DFT-PBEsol predicts that interstitial Mg in zinc-blende GaAs (space group F-43m) (in the lowest form on its migration path) (remark: a rival form or path lies close; the same calculation in r2SCAN missed its lab check) has a charge-state +2 relaxation volume, Fermi level pinned to the valence band edge of 21.8 Å³ and a relaxation volume ΔV_rel of the +2 charge state, Fermi energy at the conduction band edge of 56.1 Å³.
DFT-r2SCAN predicts that interstitial H next to interstitial O in InGaZnO4 (space group P2/m) (with its cations ordered, in its lowest form at each charge) (remark: the pair may not be bound; not checked against measurements) has a charge-state +2 relaxation volume, Fermi level pinned to the valence band edge of 21.8 Å³ and a relaxation volume ΔV_rel of the +2 charge state, Fermi energy at the conduction band edge of 28.1 Å³.
DFT-r2SCAN predicts that the arsenic interstitial in α-alumina (lowest-energy structure on the migration pathway) (remark: not checked against measurements) has a charge-state -1 relaxation volume, Fermi level pinned to the valence band edge of 27.4 Å³ and a relaxation volume ΔV_rel of the -1 charge state, Fermi energy at the conduction band edge of 19.5 Å³.
RPBE gives tungsten at the zirconium position in cubic zirconium nitride (remark: not checked against measurements) a relaxation volume of -4.5 Å³, a slope of the defect formation energy versus biaxial strain in the (001) plane (tensile positive) of 103 meV/% and a slope of defect formation energy vs. axial tensile strain, uniaxial stress in the [100] direction of 43 meV/%.
DFT-r2SCAN gives a vacancy of O next to a vacancy of Zr in ZrSiO4 (space group I41/amd) (in its lowest form at each charge) (remark: not checked against measurements) a charge-state -2 relaxation volume, Fermi level pinned to the valence band edge of 8.9 Å³, a relaxation volume ΔV_rel of the -2 charge state, Fermi energy at the conduction band edge of 0.1 Å³, a biaxial strain coefficient of the formation energy ((001) plane, tensile strain positive) in charge state -2, Fermi energy at the valence-band maximum of -74 meV/%, a strain derivative of the defect formation energy for uniaxial stress along [100] (tensile strain positive), charge state -2, EF at the VBM, minimum over defect orientations of -68 meV/% and a maximum strain derivative of the defect formation energy over orientations, uniaxial tension along [100], charge state -2, Fermi level at the VBM of -2 meV/%.
DFT-HSE06 gives the complex formed by fluorine at the oxygen position and boron at the magnesium position in magnesium oxide (MgO) (space group Fm-3m) (most stable geometry for each charge state) (remark: not checked against measurements) a charge-state +1 relaxation volume, Fermi level pinned to the valence band edge of 3.1 Å³ and a relaxation volume ΔV_rel of the +1 charge state, Fermi energy at the conduction band edge of 13.4 Å³.
DFT-HSE06 gives the complex formed by the oxygen interstitial and the hydrogen interstitial in diamond-cubic germanium (most stable geometry for each charge state) a charge-state +1 relaxation volume, Fermi level pinned to the valence band edge of 19.3 Å³, a relaxation volume ΔV_rel of the +1 charge state, Fermi energy at the conduction band edge of 27.5 Å³, a lowest (most negative or least positive) strain derivative of the formation energy among defect orientations, (001) biaxial tension, charge state +1, Fermi level at the valence band maximum of -116 meV/%, a (dE_f/dε_∥)_max over orientations, (001) biaxial strain, tension positive, q = +1, EF = E_VBM of -109 meV/%, a strain derivative of the defect formation energy for uniaxial stress along [110] (tensile strain positive), charge state +1, EF at the VBM, minimum over defect orientations of -97 meV/% and a maximum strain derivative of the defect formation energy over orientations, uniaxial tension along [110], charge state +1, Fermi level at the VBM of -9 meV/%.
DFT-r2SCAN predicts that the complex formed by the hydrogen interstitial and lithium at the aluminum position in 2H-aluminum nitride (most stable geometry for each charge state) (remark: the spin is unsure; not checked against measurements) has a charge-state +1 relaxation volume, Fermi level pinned to the valence band edge of 6.6 Å³, a relaxation volume ΔV_rel of the +1 charge state, Fermi energy at the conduction band edge of 13.3 Å³, a biaxial strain coefficient of the formation energy ((001) plane, tensile strain positive) in charge state +1, Fermi energy at the valence-band maximum of -3 meV/%, a strain derivative of the defect formation energy for uniaxial stress along [100] (tensile strain positive), charge state +1, EF at the VBM, minimum over defect orientations of -7 meV/% and a maximum strain derivative of the defect formation energy over orientations, uniaxial tension along [100], charge state +1, Fermi level at the VBM of 2 meV/%.
DFT-r2SCAN predicts that tungsten at the silicon position in dinickel silicide (Ni2Si) (space group Pnma) has a point-defect relaxation volume from a 192-site supercell calculation of 6.2 Å³, a shortest defect–Ni distance of 2.40 Å, a Δr(W), displacement of the defect atom from the site centre of 0.17 Å and a QTAIM charge of the W defect atom of 0.82 e.
DD-r2SCAN predicts that the complex formed by nitrogen at the carbon position and fluorine at the carbon position in 4H-silicon carbide (most stable geometry for each charge state) (remark: not checked against measurements) has a charge-state -1 relaxation volume, Fermi level pinned to the valence band edge of 6.1 Å³, a relaxation volume ΔV_rel of the -1 charge state, Fermi energy at the conduction band edge of 5.6 Å³, a biaxial strain coefficient of the formation energy ((001) plane, tensile strain positive) in charge state -1, Fermi energy at the valence-band maximum of -12 meV/%, a strain derivative of the defect formation energy for uniaxial stress along [100] (tensile strain positive), charge state -1, EF at the VBM, minimum over defect orientations of -26 meV/% and a maximum strain derivative of the defect formation energy over orientations, uniaxial tension along [100], charge state -1, Fermi level at the VBM of 24 meV/%.
DFT-r2SCAN gives a substitutional zinc atom in silicon-I (most stable geometry for each charge state) a charge-state -2 relaxation volume, Fermi level pinned to the valence band edge of 1.0 Å³, a relaxation volume ΔV_rel of the -2 charge state, Fermi energy at the conduction band edge of 6.7 Å³, a biaxial strain coefficient of the formation energy ((001) plane, tensile strain positive) in charge state -2, Fermi energy at the valence-band maximum of -8 meV/% and a formation energy change per unit tensile strain under [110] uniaxial stress, q = -2, EF at the valence band maximum of -4 meV/%.
DD-r2SCAN predicts that tungsten at the gallium position in CuAu-I ordered GaInAs2 (alloy with ordered site occupancies, energetically preferred defect structure taken separately for each charge) (remark: not checked against measurements) has a charge-state +1 relaxation volume, Fermi level pinned to the valence band edge of 4.9 Å³, a relaxation volume ΔV_rel of the +1 charge state, Fermi energy at the conduction band edge of 20.8 Å³, a biaxial strain coefficient of the formation energy ((001) plane, tensile strain positive) in charge state +1, Fermi energy at the valence-band maximum of -61 meV/% and a strain derivative of the defect formation energy, dE_f/dε, for uniaxial tensile stress along [100] (tetragonal cell axes), q = +1, EF at the VBM of -30 meV/%.